Computed values

* ThRu3Si2 (P63/mcm): r2SCAN mass density 10.03 g/cc, ΔE vs. competing phases 53 meV atom⁻¹, cohesion energy 6.47 eV per atom, total density of states (TDOS) at EF 0.57 per eV per atom
* MgHf2N3 (10-1) (C2/m, monoclinic): r2SCAN surface energy 1.48 J m-2
* MgSnSb2 (I-42d), temperature: 900, bands: hse06, carriers: holes, doping: 19: r²SCAN's bands fitted to HSE06's (with spin-orbit coupling) HSE06+SOC band gap of the bands used 0.79 eV
* Sc2Ni6Ga (C2/m, monoclinic): r2SCAN mass density 7.14 g/cc, ΔE vs. competing phases 50 meV atom⁻¹, cohesion energy 4.72 eV per atom, total density of states (TDOS) at EF 0.62 per eV per atom
* La3Cu3BiSb3 (R3c, rhombohedral): HSE06 calculated lowest direct bandgap 0.52 eV
* NaZrSe2 (100) (I41/amd, tetragonal): r2SCAN surface energy 0.29 J m-2
* YSc2Zr (R-3m), spin-orbit: if heavy: r2SCAN α²F-weighted log-average phonon energy from r2SCAN, including any correction for SOC 11.5 meV, clean-limit London penetration depth (r2SCAN, with any spin-orbit correction) 88 nm, r2SCAN superconducting coherence length in the clean limit, including any spin-orbit correction 19 nm, relative spread of the superconducting gap over the Fermi surface (r2SCAN, with any SOC correction) 83 %, electron–phonon coupling constant times mean square phonon energy (r2SCAN, including any spin–orbit correction) 190 meV²
* Ti2ReOs (Fm-3m, cubic): PBEsol K0 258 GPa